Simulation summary

Task: estimate the PBE result for NiFe (Cm, No. 8) (+2% (001) biaxial strain, out-of-plane dimension fixed).
Answer: density of states within about 0.2 eV of the Fermi energy 0.809 states/eV per atom, spin polarisation near the Fermi level -59.37 %, largest atomic spin magnetic moment 2.757 μB, E$_{strained}$ − E$_{unstrained}$ 10.40 meV/atom and average in-plane stress (tensile positive) 7.304 GPa
Experiment gives unstrained Fe0.5Ni0.5 (alloy, Fm-3m) an ordered moment of 2.54 μB (single crystal, for Fe, 300 K, disordered, neutron scattering).

Task: estimate the LDA result for rock-salt ZrC (Fm-3m).
Answer: density of states within about 0.2 eV of the Fermi energy 0.151 states/eV per atom and mean Fermi speed 5.629 10⁵ m/s

Task: estimate the optB88-vdW result for MoPt (P-3m1).
Answer: density of states within about 0.2 eV of the Fermi energy 1.072 states/eV per atom

Task: estimate the PBEsol result for HfNb$_3$N$_4$ (Imm2, No. 44).
Answer: density of states within about 0.2 eV of the Fermi energy 0.334 states/eV per atom

Q: What does PBEsol give for LiCaTl$_2$ (F$\bar{4}$3m, No. 216)?
A: The density of states within about 0.2 eV of the Fermi energy is 0.569 states/eV per atom and the mean Fermi speed is 6.048 10⁵ m/s.

Q: What does PBE give for ZrNbF$_6$ (Fm$\bar{3}$m, No. 225)?
A: The density of states within about 0.2 eV of the Fermi energy is 1.080 states/eV per atom, the modulus of rigidity (Hill average) is 26.47 GPa, the VRH Young's modulus is 72.54 GPa, the C$_{11}$ is 240.4 GPa, the C$_{12}$ is 19.68 GPa and the C$_{44}$ is 3.94 GPa.

Task: estimate the PBEsol result for Fe3Co2O5 (R-3m) (-1.5% uniaxial strain along [0001]) (remark: doubtful).
Answer: density of states within about 0.2 eV of the Fermi energy 0.818 states/eV per atom and spin polarisation near the Fermi level -82.72 %

Q: What does PBEsol give for Ti2CuAl (P4/mmm) (-0.5% biaxial strain in the (001) plane)?
A: The density of states within about 0.2 eV of the Fermi energy is 0.981 states/eV per atom.

Task: estimate the PBE result for AlB2-type YB2 (P6/mmm).
Answer: density of states within about 0.2 eV of the Fermi energy 0.320 states/eV per atom and mean Fermi speed 6.114 10⁵ m/s

Task: estimate the PBE result for Hf$_2$NbMoC$_4$ (R3m, No. 160).
Answer: density of states within about 0.2 eV of the Fermi energy 0.325 states/eV per atom

Task: estimate the LDA result for WZrS2Te2 (P-6m2) (on the lattice of WMoS2Te2).
Answer: density of states within about 0.2 eV of the Fermi energy 0.574 states/eV per atom

Q: What does LDA give for Cu$_2$Sb$_2$Te$_5$ (P$\bar{3}$m1, No. 164) (remark: doubtful)?
A: The density of states within about 0.2 eV of the Fermi energy is 0.625 states/eV per atom.

Task: estimate the r²SCAN result for ZrTa$_2$Si$_2$Ge (Cmmm, No. 65) (15 GPa).
Answer: density of states within about 0.2 eV of the Fermi energy 0.401 states/eV per atom

Task: estimate the PBE result for BaSrMgReO$_6$ (F$\bar{4}$3m, No. 216) (uniaxial strain ε = +0.75% along [001]).
Answer: density of states within about 0.2 eV of the Fermi energy 0.392 states/eV per atom, spin polarisation near the Fermi level 78.38 %, largest atomic spin magnetic moment 0.727 μB, E$_{strained}$ − E$_{unstrained}$ 0.295 meV/atom and stress along the uniaxial loading direction (positive for tension) 1.133 GPa

Q: What does PBEsol give for RuNiAl$_4$ (R$\bar{3}$m, No. 166)?
A: The density of states within about 0.2 eV of the Fermi energy is 0.546 states/eV per atom.

Task: estimate the BLYP result for V$_3$B$_2$ (P4/mbm, No. 127) (+4.5% shear, axes [001] and [100]).
Answer: density of states within about 0.2 eV of the Fermi energy 0.362 states/eV per atom

Q: What does PBE give for PtAuZn$_2$Ge$_2$ (R$\bar{3}$m, No. 166)?
A: The density of states within about 0.2 eV of the Fermi energy is 0.347 states/eV per atom.

Q: What does WC give for ordered W$_{0.5}$Mo$_{0.5}$ (Cmmm, No. 65) (ε$_{biax}$ = -1.2% in the (001) plane)?
A: The density of states within about 0.2 eV of the Fermi energy is 0.546 states/eV per atom and the average in-plane stress (tensile positive) is -6.154 GPa.

Task: estimate the PBEsol result for ordered Ta$_{0.4}$Nb$_{0.6}$N (R$\bar{3}$m, No. 166) (20 GPa).
Answer: density of states within about 0.2 eV of the Fermi energy 0.412 states/eV per atom

Q: What does LDA give for NbW$_2$Si$_6$ (C222, No. 21) (uniaxial strain ε = +3% along [100])?
A: The density of states within about 0.2 eV of the Fermi energy is 0.252 states/eV per atom.

Task: estimate the LDA result for InAlPBr (P4mm, No. 99).
Answer: density of states within about 0.2 eV of the Fermi energy 0.385 states/eV per atom and mean Fermi speed 4.547 10⁵ m/s

Q: What does PBEsol give for AlBNAs (Pmm2, No. 25)?
A: The density of states within about 0.2 eV of the Fermi energy is 0.204 states/eV per atom and the mean Fermi speed is 8.210 10⁵ m/s.

Task: estimate the WC result for rutile VO2 (P42/mnm) (-2.4% biaxial strain in the (001) plane).
Answer: density of states within about 0.2 eV of the Fermi energy 0.539 states/eV per atom, spin polarisation near the Fermi level 99.59 % and largest atomic spin magnetic moment 1.032 μB

Task: estimate the PBEsol result for Ge$_2$ZrNbO$_6$ (P4/mmm, No. 123).
Answer: density of states within about 0.2 eV of the Fermi energy 0.359 states/eV per atom